DFT results

Compound & Space group & System & Functional & Remark & Result \\
\hline
Mg3STe2 & Imm2 & - & LDA & - & hole mass (harmonic mean over directions) 0.668 m_e \\
AsCaCdH & P6_3mc & - & PBEsol & - & elastic Debye temperature 321.5 K \\
Be2N3P & Cmc2_1 & -0.75% uniaxial strain along [001] & r2SCAN & - & longest distance from N to its first shell of neighbours 1.836 Å; mean transverse strain 0.090 % \\
AsInO3 & R3m & - & r2SCAN & - & lattice constant a 5.812 Å; lattice constant c 7.987 Å; density 5.069 g/cm³; mean distance to the nearest neighbour 1.859 Å \\
MoTa & Fd-3m & - & HSE06 & - & theoretical band gap 0.0 eV \\
CuPSe & Pmn2_1 & - & PBEsol & - & density of states within about 0.2 eV of the Fermi level 0.455 states/eV per atom; shear modulus (Hill average) 23.77 GPa; Young's modulus (Hill average) 65.57 GPa; Drude plasma energy (mean over directions) 4.441 eV; resistivity times mean free path, ρλ (mean over directions) 14.35 10⁻¹⁶ Ω m²; Poisson's ratio (Hill average) 0.379 \\
Na2PbSb2 & Ibam & - & PBEsol & - & density of states within about 0.2 eV of the Fermi level 0.345 states/eV per atom \\
CaO6RuSr2 & I4/m & - & PBEsol & without LO-TO splitting & top optical phonon 745 cm⁻¹ \\
Cd3Hg2S4Te & Imm2 & +3% biaxial strain in the (100) plane & PBEsol & doubtful: it relaxed to a cell whose proportions differ from the given one's by over 8% & lowest optical phonon at the zone centre (negative if imaginary) 19.41 cm⁻¹ \\
WMoSe3Te & P3m1 & - & vdW-DF2 & - & volume 25 Å³ per atom \\
Ag2In2SeS3 & C2 & - & HSE12 & - & volume 26 Å³ per atom \\
W2Mo2S7Se & P3m1 & - & r²SCAN+D3(BJ) & without LO-TO splitting & top optical phonon 472 cm⁻¹ \\
Cu3Si2 & R-3m & - & vdW-DF2 & - & density of states within about 0.2 eV of the Fermi level 0.313 states/eV per atom \\
Al3CoPt2 & P4/mmm & - & vdW-DF3-opt1 & - & density of states within about 0.2 eV of the Fermi level 0.556 states/eV per atom \\
BrHOSr & P6_3mc & - & LAK & - & theoretical smallest direct gap 5.130 eV \\
O8Si3Sn & Pmmm & - & LDA & - & lowest optical phonon at the zone centre (negative if imaginary) 133.9 cm⁻¹ \\